Computed values

compound  space group  system  theory  remark  result
a-TiO₂ with an OH site density of 4.1 sites/nm²  -  inhibitor layer of pyridine (bound by pyridine + H* → C5H6N*), 1.46 nm² cell  optB88-vdW//r²SCAN+rVV10  r2SCAN+rVV10 missed its lab check on layers' densities and losses; one more molecule would fit; one patch of a glass that a learned potential made  maximum coverage before sites run out or added molecules gain over 0.5 eV less than the first 1.4 molecules per nm²
gas-phase reaction ZnCl(OiPr) → ZnCl(OH) + propene  -  -  ωB97M(2)//PBE0-D3(BJ)  not checked against measurements  ΔrH(298 K) 60.6 kJ mol⁻¹
AlF₂I* → AlFI* + F* on Al/Rh-terminated RhAl(110)  -  -  optB88-vdW//rev-vdW-DF2  this method puts whole depositions too far uphill; a pose with a barely broken bond is lower  reaction energy with each species adsorbed separately 0.46 eV
HfCl₄ on clean GaSb(110)  -  coverage 0.63 per nm², intact  r²SCAN+rVV10  -  slab deformation energy 0.12 eV; deformation energy of the adsorbate 0.57 eV; interaction energy between the distorted adsorbate and distorted surface -1.68 eV; nonlocal vdW term of the adsorption energy -0.45 eV; change in zero-point vibrational energy on adsorption 0.01 eV; largest harmonic wavenumber of the adsorbed species 386 cm^-1
hydroxylated α-Al2O3(0001), with 15.3 bridging OH per nm²  -  reaction O-H* + RuCp2 → O-Ru(C5H5)* + CpH (first ligand exchange), 1.37 nm² cell  RPBE//r²SCAN+rVV10  r2SCAN+rVV10 missed its lab check on barriers; a lower path may exist; includes a rearrangement after desorption  ΔE‡_overall, largest rise from any state to a subsequent one, desorption step included 4.15 eV
InGaZnO₄ (amorphous, 6.9 surface OH per nm²)  -  surface O atom (bonded to H and In, and to Al of the adsorbate; donating an H bond to O; 0.1 Å above the adsorbate-free surface's top heavy atom) beside the adsorbed product of the step O-AlCl2* + H2O → O-AlCl(OH)* + HCl (earlier: AlCl3 monomer binds at O-H and loses Cl as HCl), coverage 0.86 per nm²  PBEsol ΔSCF on r²SCAN+rVV10 geometries  its lab check passed, but had no case like this; one small patch, and a learned potential made the glass; the surface is metastable, as it has a lower form; the product may have lower forms  O 1s binding energy (referenced to the vacuum level of the adsorbate-free surface, calibrated to one measured line) 536.39 eV; O 1s relative binding energy (substrate line set to zero) 1.75 eV
cyclo[CH2CH2CH2CH2CH] adsorbed on Mo/Si-terminated tetragonal MoSi2(110)  -  -  RPBE//rev-vdW-DF2  the same calculation in rev-vdW-DF2 missed its lab check  ΔE_form (ref. CH₄(g) and H₂(g)) 5.08 eV
La in place of Hf at the 180° domain wall on (110) in polar orthorhombic (Pca21) Hf0.5Zr0.5O2  -  with the tetragonal pattern reversed and the polar layers in register, cations ordered in planes that alternate along c, charge -1, defect at (0, 0, 0) of the non-polar parent's cell, one defect per 74 Å² of wall, wall moving with oxygen crossing the cation plane  PBEsol on r²SCAN+rVV10 geometries  not checked against measurements; the wall slides freely from some places; depends on the cell's width; uncorrected for its images' field, which can attract the wall  highest overall energy barrier for domain-wall motion past the defect in the easier direction 0.394 eV; overall barrier to wall passage through the defect, higher-barrier direction 0.448 eV
monolayer MoS2, with one top S in 16 missing  -  etch step HF(g) → F (on 1 Mo) + H (on 2 Mo) (HF splitting its H-F bond, starting over Mo and S), 1.40 nm² cell  r²SCAN+rVV10  not checked against measurements  pre-reaction adsorption energy (negative = favorable) -0.23 eV; E_rxn (product minus isolated reactants) -0.14 eV
monoclinic HfO₂  #14  Bᵢ defect, in its lowest form at each charge  DD-r²SCAN  not checked against measurements  transition level (+3/+1) above E_v 4.35 eV; shift per unit pressure of the (+3/+1) defect level measured from the valence band edge, E_T − E_V -1 meV/GPa; ∂(E_CBM − ε(+3/+1))/∂P 9 meV/GPa
amorphous In-Ga-Zn oxide (In:Ga:Zn = 5:1:3)  -  Zn atom (bonded to 4 O; 3.66 Å from the defect) at an O vacancy (charge 0; the missing O was bonded to 3 In and 1 Ga; nearest metals In at 2.0 Å, In at 2.1 Å, In at 2.3 Å, Ga at 2.6 Å and In at 3.5 Å)  HSE06 on r²SCAN geometries  such values missed their lab check; a learned potential made the glass; it may ionize in a larger cell  ⁶⁷Zn quadrupolar coupling constant C_Q -22.8 MHz
the reaction CH3C(CH)NC(CH3)(O)O* → CH3C(CH)NC(CH3)O* + O* on Cu(111)  -  -  rev-vdW-DF2  not checked against measurements  reaction energy with each species adsorbed separately -0.69 eV
(111) surface of silicon with one H atop every top-layer Si atom  -  etch step (*Si)3SiH + HF(g) + NH3(g) → (*Si)3SiF + H2(g) + NH3(g) (HF replacing H, with NH3 as the proton's relay), 1.15 nm² cell  r²SCAN+rVV10  this method missed its lab check on barriers  energy barrier from the adsorbed state 0.67 eV; TS energy relative to separated reactants -0.19 eV; reverse reaction barrier with the products still adsorbed 1.02 eV
Ge(SiH₃)(OH)₂–SiH₃ + H2O (aqueous Ge–Si cleavage assisted by H₃PO₄, SiGe cluster model)  -  3 further explicit waters, etchant at 1 mol/L, direct path with no adduct  ωB97M-V/C-PCM//B3LYP-D4  this method missed its lab check; a lower path may exist; ωB97M-V's barriers for Ge and SiGe are far above those from measured etch rates  ΔG‡(25 °C, largest rise from reactants or any earlier minimum) 193.2 kJ mol⁻¹; base-10 logarithm of the per-bond Eyring rate in s⁻¹ at 25 °C and an etchant concentration of 1 mol L⁻¹ -21.1
amorphous mixed oxide of indium, gallium and zinc in the atomic proportions 4:2:3  -  O atom (of those within 4 Å) whose 1s level changes most at an O vacancy holding one H (charge -1; with two electrons trapped on metals)  r²SCAN ΔSCF  not checked against measurements; a learned potential made the glass; without the cell's charged background, about 0.2 eV higher per unit of positive charge; most sites may ionize in a larger cell; some sites include a lasting rearrangement of the glass; most sites are probably less stable than at charge +1  mean O 1s core-level binding-energy shift over 15 sites (relative to the O mean in the defect-free film) -0.56 eV; O 1s chemical shift with respect to the average O 1s binding energy in the defect-free film, lowest of 15 sites -1.69 eV; shift in O 1s core-electron binding energy (ΔCEBE) from the O average of the film without defects, maximum of 15 sites 0.60 eV
monoclinic Hf₀.₅Zr₀.₅O₂, space group P21/c, doped with gallium (6.25% of cation sites) and containing 1.56% compensating oxygen vacancies  -  clamped to the polar phase's (001) plane at -2% biaxial strain, in its own lowest orientation, one quasi-random Hf15Zr15Ga2O63 cell  r²SCAN+rVV10  not checked against measurements  mean static k value at fixed strain 17.8; static κ normal to the film at fixed strain, long axis out-of-plane, 2-fold axis in-plane 15.6; ⟨ε_∞⟩ 4.71; lowest eigenvalue of the clamped static dielectric tensor 15.1; intermediate principal static κ at fixed strain 18.7; greatest principal value of the static relative permittivity tensor at zero strain change 19.7
OH_S in free-standing monolayer 1T-HfS₂  -  -  r²SCAN+rVV10 + SOC  depends on the cell's size; such values missed their lab check  acceptor level (0/-1) above E_v 1.68 eV; acceptor level (0/-1) below E_c -0.12 eV; position of the 0/-1 defect transition level relative to E_vac -4.96 eV
Sc/Nb co-substituted Pca2₁ HfO₂ (Sc on 6.25% of cation sites, Nb on 6.25% of cation sites)  -  stress-free, one quasi-random Hf28Sc2Nb2O64 cell, uniform polarization reversal through the tetragonal structure  r²SCAN+rVV10  -  mean displacement of the anion sublattice relative to the cation sublattice 0.572 angstrom; path-averaged effective charge of an anion -1.96 e
adsorbate-free Ir(111)  -  S atom (bonded to C) of intact adsorbed COS, coverage 0.98 per nm²  r²SCAN+rVV10  at best metastable, as a reacted form is lower  internuclear distance of the sulfur-carbon bond 1.67 angstrom; Δz above the uppermost heavy atom of the adsorbate-free surface 2.6 angstrom
bare Mo(110)  -  Si atom (bonded to 4 O, and to Mo of the surface) of intact adsorbed Si(OEt)4, coverage 0.89 per nm²  r²SCAN+rVV10  partly dissociated, with a bond stretched by over 18%  distance from Si to its nearest bonded O neighbour 1.66 angstrom; largest bonded Si–O distance 1.94 angstrom; r(Si_ads–Mo_surf) 2.58 angstrom; Δz above the uppermost heavy atom of the adsorbate-free surface 2.2 angstrom
amorphous mixed oxide of indium, gallium and zinc in the atomic proportions 1:3:2  -  O atom (bonded to 2 Ga and 1 Zn; 2.85 Å from the defect) at interstitial H (charge -1; as a hydroxyl; nearest metals Zn at 2.4 Å, In at 2.7 Å, In at 2.8 Å, Ga at 2.8 Å and Ga at 3.0 Å)  HSE06 on r²SCAN geometries  such values missed their lab check; a learned potential made the glass; it may ionize in a larger cell; metals trap two of the electrons, and in HSE06 such forms are almost never as stable as charge +1  ¹⁷O quadrupolar coupling constant C_Q 5.80 MHz
initially bare bixbyite In2O3(111), after adsorbing 6.8 HF per nm²  -  1.78 nm² cell  r²SCAN+rVV10  a rebuilt layer, which a real surface needn't reach; from a provisional projection  bond-averaged H-O ICOHP for added H atoms with O coordination number 1 -9.08 eV; mean hydrogen–oxygen bond order (ICOBI) for added hydrogen bound to 1 O 0.74
Ta  #229  Si hopping between interstitial positions  r²SCAN  not checked against measurements; activation energies built on it missed their lab check  activation energy for migration in three dimensions 0.44 eV
pristine W(110) compared to a-SiO₂ with a surface OH density of 4.1 per nm²  -  initial uptake of isopropoxodimethylaluminium after the inhibitor aniline (100 Pa; a full layer wherever it stays), precursor at 10 Pa  transition-state theory on r²SCAN+rVV10 (no better than guessing on published processes)  this method missed its lab check on sticking probabilities; first steps on ideal surfaces, not a film's selectivity; one patch of a glass that a learned potential made; the reference surface relaxed to a lower form; the slab has a lower form; this approach missed its lab check on selectivity; uptake on SiO2 may be too high; uptake on W(110) is rough  log10[uptake rate on W(110) / uptake rate on SiO₂] at 150 °C 0.0